{"compound": "inverse perovskite La3SnN", "method": "phonons alone in PBEsol, at 300 K", "300 K mean free path of conduction electrons [nm]": 4.0}